Computed values

PBEsol on HSE06 geometries gives interstitial C (charge -2; 6.6 Å into the 4H-SiC from the interface at the Si face (0001) of 4H-SiC; nearest its centre are C at 0.0 Å, C at 1.5 Å and Si at 1.8 Å) in a stack of SiO<sub>2</sub> on the {0001} faces of 4H-SiC (remark: atoms' shifts narrowly missed their lab check; one small model of the interface) an initial-state shift in the 1s binding energy of one carbon atom caused by the defect centered 1.5 Å away of -2.16 eV, a defect-induced initial-state Si 2p binding-energy shift for one atom 1.8 Å from the defect center (lower-valued of 2 site types at that distance) of -1.04 eV, a defect-induced Si 2p core-level binding energy shift (initial-state approximation, mean of 2 atoms at 1.8 Å from the defect centre, higher-valued of 2 groups there) of -0.94 eV, an initial-state shift in the 1s binding energy of one carbon atom caused by the defect centered 2.7 Å away of -0.73 eV, a mean initial-state C 1s core-level shift (CLS) in binding energy due to the defect for 2 atoms at 2.8 Å from its centre of -0.99 eV and an initial-state shift in the 2p binding energy of one silicon atom caused by the defect centered 2.9 Å away of -1.74 eV.